{"formula": "lanthanum-doped ZrO2 in the polar Pca2_1 phase, La on 12.5% of cation sites with compensating V_O on 3.12% of O sites", "case": "fully relaxed, one Zr28La4O62 special quasirandom structure (SQS), single-domain, x_1 along the long axis and x_3 along P, with P referenced to fluorite", "xc": "LDA", "remark": "not checked against measurements; the polar phase is strongly distorted", "piezoelectric modulus d31 [pm/V]": 8.1, "piezoelectric modulus d32 [pm/V]": -2.5, "piezoelectric modulus d15 [pm/V]": 6.0, "piezoelectric modulus d24 [pm/V]": 18.4}